First-principles data

When the PdSrF6 (11-20) surface [R-3m] (10.9 Å thick film) is calculated with r2SCAN meta-GGA, the conduction band minimum below the vacuum level is 6.74 eV.
We ran PET-MAD-S 1.6 (machine-learned potential) on Sb substituting for Si (site 1 of 2) in NbTi2Si2C5 [P3m1] (1 in 8) and found that its substitution energy is 2.82 eV.
We ran r2SCAN meta-GGA on the point defect V_Ge^{×} in CuGeAsTe [R3m] (28-atom supercell, elemental reference states) and found that its ΔEf is 0.92 eV.
When the point defect As_Sn (next to 4 Ag, 2 Cu and 8 Ni) in Sn4Cu3AgNi8 [P4/mmm] (site fraction 1/8) is calculated with PET-OMat-S (machine-learned potential), the substitution energy is 0.31 eV.
We ran r2SCAN+D3(BJ) on an ultrathin sheet of NbZrTe4 [C2/m] (layer count 1) and found that its cleaving energy is 0.44 J m⁻².
When the point defect V_Al^{×} (site 2 of 4) in Al4Ga2P3As3 [Pmm2] (24-atom supercell, elemental reference states) is calculated with DFT (PBEsol), the ΔEf is 4.33 eV.
We ran DFT (PBEsol) on the point defect La_Mo (12-fold site) in Mo3B2 [P4/mbm] (site fraction 1/18) and found that its substitution energy is 5.01 eV.
When W substituting for Hf in MgHf2Ni9 [P4/mmm] (1 in 8) is calculated with SCAN+rVV10 (remark: doubtful: it includes the strain energy of another functional's geometry), the substitution energy is 1.64 eV.
When the point defect Zr_Ir^{×} in PtIrZr2Si2 [Pmn2_1] (cell size N_atoms = 24) is calculated with DFT (PBEsol), the density of states within about 0.4 eV of the Fermi energy is 0.498 states/eV per atom.
When the point defect V_Mn^{×} (site 2 of 2) in Mn4LaSe8 [R-3m] (26-atom supercell, elemental reference states) is calculated with r2SCAN meta-GGA (remark: doubtful), the ΔEf is 3.89 eV.
When a neutral Pd-on-Ta antisite in TaPdCu4 [F-43m] (24-atom cell) is calculated with DFT (PBEsol), the density of states within about 0.4 eV of the Fermi energy is 0.472 states/eV per atom.
We ran HLE16 on the point defect Sb_S^{×} (next to 1 Cu and 1 S) in Cu2Ba3Rb2Sb2S10 [C2/m] (cell size N_atoms = 38) and found that its total spin magnetic moment of the cell is 0.997 Bohr magnetons and its largest local magnetic moment (spin contribution) is 0.337 Bohr magnetons.
When the point defect Sb_Te (next to 2 Pt and 1 Sn) in PtSnS2Te2 [Imm2] (site fraction 1/8) is calculated with HSE03, the density of states within about 0.4 eV of the Fermi energy is 0.170 states/eV per atom.
When the point defect In_i^{×} in In2Pt8P [P4/mmm] (cell size N_atoms = 33) is calculated with r2SCAN meta-GGA, the maximum change in position of a host atom is 0.145 Å.
We ran r2SCAN meta-GGA on Sr2FeAuO6 [R-3] (remark: not the ground state) and found that its unit cell dimension a is 5.626 Å and its c-axis length is 13.47 Å.
When the Mo5Sc (100) surface [C2/m] (9.6 Å thick film) is calculated with DFT (PBEsol), the E_vac − EF is 4.07 eV.
We ran r2SCAN meta-GGA on the (0001) surface of Ta5W2 [R-3m] (19.5 Å film) and found that its E_vac − EF is 3.68 eV.
When Ni2Y5As [Fmmm] is calculated with HISS, the density of states within about 0.4 eV of the Fermi energy is 0.610 states/eV per atom.
We ran MS-B86bl on cubic antiperovskite SnSr3O and found that its E_f is -1.45 eV/atom.
We ran DFT (PBEsol) on the point defect Ag_Cu in GaCuAuSc [F-43m] (site fraction 1/8) and found that its density of states within about 0.4 eV of the Fermi energy is 0.361 states/eV per atom.
We ran vdW-DF-cx on a (110)-cut slab of NiPt2Y3 (≈12-Å-thick layer, film plane {110} in the underlying cubic frame, outermost Pt exchanged for Au) and found that its computed band gap Eg is 0.00 eV.
When Sc5GaTe4 [I4/m] is calculated with HISS, the density of states within about 0.4 eV of the Fermi energy is 0.376 states/eV per atom.
We ran HSE06 hybrid DFT on the PuSrO4 (11-20) surface [R-3m] (5.8 Å thick film) and found that its largest local magnetic moment (spin contribution) is 2.783 Bohr magnetons.
When Si substituting for C in V3C [Cmcm] (1 in 6) is calculated with HSE06 hybrid DFT, the substitution energy is 1.38 eV.
We ran PBEsol+DMFT on the point defect Pt_Pd in PdRhY2 [P4/mmm] (site fraction 1/8) and found that its maximum PM-phase persistent d-shell moment is 0.081 Bohr magnetons and its max. d-shell μ_inst is 1.183 Bohr magnetons.
When tetragonal CaSi2 is calculated with DFT-LDA, the density of states within about 0.4 eV of the Fermi energy is 0.289 states/eV per atom.
We ran DFT (PBEsol) on the AlIn4PSb4 (100) surface [Imm2] (6.7 Å thick film) and found that its surface energy σ is 0.49 J m⁻².
When the point defect Ti_Zr (site 2 of 2) in Zr2HfSc [Pnma] (site fraction 1/16) is calculated with DFT (PBEsol), the substitution energy is 0.22 eV.
We ran DFT (PBEsol) on the point defect La_Zr^{×} in CrZr2LaN4 [P2_1/m] (cell size N_atoms = 32) and found that its density of states within about 0.4 eV of the Fermi energy is 0.486 states/eV per atom, its spin polarization near the Fermi level is -0.04 % and its total spin magnetic moment of the cell is 0.525 Bohr magnetons.
We ran DFT-LDA on an ultrathin sheet of Ga4TeSeS2 [Pm] (3-layer stack) (remark: doubtful) and found that its ionization potential (IP) is 5.17 eV.
When Ba4CaTa3O12 [Im-3m] is calculated with DFT (PBEsol), the density of states within about 0.4 eV of the Fermi energy is 0.234 states/eV per atom, the polycrystalline shear modulus in the Voigt-Reuss-Hill approximation is 85.40 GPa, the modulus of elasticity (Hill average) is 216.5 GPa, the elastic constant C11 is 303.1 GPa, the elastic constant C12 is 81.40 GPa and the elastic constant C44 is 71.66 GPa.
We ran HSE06 hybrid DFT on the Ir5Sc4Y (110) surface [P4/mmm] (9.1 Å thick film) and found that its computed band gap Eg is 0.00 eV.